Calculated properties

1. LiNb₁₃O₃₃ [#12], +2.25% shear strain between [100] and [010]: BEEF-vdW (remark: doubtful: the cells may differ in a second way, such as a distortion that only some of them made, so their differences needn't come from the stated change) effective mass of electrons 0.88 m0